Simulation summary

r2SCAN predicts that SrMgRh2Ga2 [P-3m1] has a bulk modulus of 78 GPa.
r2SCAN gives Sc6Mg2CO [Fm-3m] a wavelength of the reflectance dip of 480 nm and a reflectance at the local minimum of the reflection spectrum of 39 %.
r2SCAN predicts that Pd4Pt4In [I4/mmm] has a volume-normalized absorption cross section of a small nanosphere in water (400–700 nm) of 16 μm²/μm³ and a volume-normalized absorption cross section of a small nanosphere in water (700–1350 nm) of 2.9 μm²/μm³.
r2SCAN+rVV10 shifted to the HSE06 gap gives K2BaCeS4 [Imma] a computed energy difference ΔE (absorption onset minus band gap) of 0.20 eV, a direct absorption onset at α = 10 μm⁻¹ of 2.56 eV, a coefficient of direct absorption for 589 nm light of 0.066 per μm and a maximum theoretical PV efficiency for a 0.5-micrometer-thick absorber (direct absorption only) of 17.1 %.
r2SCAN gives Nb3Rh3Pd2 [Immm] a modulus of rigidity of 83.3 GPa, a Young's modulus of 223 GPa, a Poisson ratio (ν) of 0.34, a ρ of 10.8 g/cm³, a bulk modulus of elasticity of 229 GPa and an elastic anisotropy (universal index) of 0.73.
r2SCAN predicts that Sr2Cu2SeSF2 [P4mm] has a me* of 0.34 m₀.
r2SCAN+rVV10 predicts that Li2PbPaBr8 [P-1] has a separation of the two highest valence bands in the VBM spin channel of 1.65 eV and a ΔE to VB top of opposite spin of 1.63 eV.
HSE06 gives AmICl [Pnma] a computed Eg (direct) of 2.11 eV.
r2SCAN gives Sc2Pt4GaAl [P-3m1] an ε2 at 3 eV excluding the intraband (Drude) term of 13 and an ε2 at 5 eV excluding the intraband (Drude) term of 7.3.
r2SCAN gives Ag3Zn2Al2 [P-1] a magnitude of the Al quadrupole coupling constant of 5.04 MHz and a highest nuclear quadrupole resonance frequency of aluminum of 1.44 MHz.
r2SCAN gives Ca2Ir2Si [C2/c] an E_f of -0.81 eV per atom.
r2SCAN+U predicts that RbTlUBr6 [P-31c] has a mh* (ab plane) of 4.5 m₀.